Within DFT-HSE06, Cs$_{2}$Ca$_{2}$PAs (space group P4mm) (on the lattice of Cs2Sr2PAs) is found to have a mean distance to the nearest neighbour of 3.290 Å and a mean distance from the Ca site to its 4 nearest neighbours of 3.014 Å.
Within DFT-PBEsol, In$_{2}$Al$_{6}$N$_{4}$Sb$_{3}$As (space group Cm) (on the lattice of Ga2Al6N4Sb3As) is found to have a mean distance to the nearest neighbour of 2.132 Å and a mean distance from the In site to its 2 nearest neighbours of 2.523 Å.
Within DFT-HSE06, barium magnesium fluoride (Ba$_{2}$MgF$_{6}$) (space group I4/mmm) (+1.5% shear strain between [001] and [100]) is found to have a mean distance to the nearest neighbour of 2.241 Å, a shortest distance from Ba to its first shell of neighbours of 2.586 Å and a longest distance from Ba to its first shell of neighbours of 3.255 Å.
Within DFT-PBEsol, the Co-Pt-Ni compound Co$_{4}$PtNi$_{3}$ (space group C2/m) (-2.25% biaxial strain in the (100) plane, other dimensions held) is found to have a mean distance to the nearest neighbour of 2.418 Å, a shortest distance from Pt to its first shell of neighbours of 2.442 Å and a longest distance from Pt to its first shell of neighbours of 2.550 Å.
Within r2SCAN+D3(BJ), C14H4S12 (space group P-1) (-3% biaxial strain in the (001) plane, other dimensions held) is found to have a mean distance to the nearest neighbour of 1.435 Å, a shortest distance from H to its first shell of neighbours of 1.082 Å and a longest distance from H to its first shell of neighbours of 1.083 Å.
Ca$_{2}$MoSeO$_{8}$ (space group I-4) (+1.8% shear strain between [110] and [001]) was studied in DFT-HSE06, where its mean distance to the nearest neighbour equals 1.825 Å, its shortest distance from Mo to its first shell of neighbours equals 1.763 Å and its longest distance from Mo to its first shell of neighbours equals 1.765 Å.
the Fe-Co-Ni compound FeCo$_{4}$Ni (space group P6/mmm) (on the lattice of FeCo4Pt) was studied in DFT-PBEsol, where its mean distance to the nearest neighbour equals 2.370 Å and its mean distance from the Ni site to its 14 nearest neighbours equals 2.610 Å.
Ti3Re8Al (space group P3m1) (+3% biaxial strain in the (0001) plane, other dimensions held) was studied in DFT-r2SCAN, where its mean distance to the nearest neighbour equals 2.703 Å, its shortest distance from Al to its first shell of neighbours equals 3.008 Å and its longest distance from Al to its first shell of neighbours equals 3.229 Å.
Within rVV10, copper gallium sulfide (CuGa$_{2}$S$_{4}$) (space group P-3m1) (on the lattice of CrGa2S4) is found to have a mean distance to the nearest neighbour of 2.322 Å and a mean distance from the Cu site to its 6 nearest neighbours of 2.475 Å.
Within DFT-r2SCAN, Sc2InSe (space group R3m) (on the lattice of Sc2InS) is found to have a mean distance to the nearest neighbour of 2.717 Å and a mean distance from the Se site to its 6 nearest neighbours of 2.621 Å.
Zr$_{4}$HfSiN$_{2}$ (space group P-6m2) (on the lattice of Ti4HfSiN2) was studied in DFT-r2SCAN, where its mean distance to the nearest neighbour equals 2.315 Å and its mean distance from the Zr site to its 3 nearest neighbours equals 2.164 Å.
In6IrTeSe (space group P-62c) (on the lattice of Sc6IrTeSe) was studied in DFT-r2SCAN, where its mean distance to the nearest neighbour equals 2.804 Å and its mean distance from the In site to its first shell of neighbours equals 3.128 Å.